## L12 Rh₃Th
BLYP results
lattice parameter a: 4.212 angstrom
observed: a = 4.139 Å (Cu3Au type)